Q: What does r2SCAN+rVV10 give for one He atom in organosilicate glass (SiCOH) with one methyl group to three Si (modelled as Si30C10O55H30) (at one cell's lowest site, centred 2.77 Å from the nearest atom of the undisturbed glass, closest contact He to H 2.79 Å, at rest) (remark: the glass is a bond-switching model)?
A: The harmonic wavenumber of the guest with the glass held still (highest mode) is 90 cm-1.

Q: What does r2SCAN+rVV10 give for one Xe atom in porous organosilicate glass (SiCOH) with two methyl groups to three Si (modelled as Si27C18O45H54) (at one cell's lowest site, centred 3.01 Å from the nearest atom of the undisturbed glass, closest contact Xe to H 3.25 Å, at rest) (remark: the glass is a bond-switching model)?
A: The harmonic wavenumber of the guest with the glass held still (highest mode) is 40 cm-1, the harmonic wavenumber of the guest with the glass held still (2nd highest mode) is 40 cm-1 and the harmonic wavenumber of the guest with the glass held still (3rd highest mode) is 20 cm-1.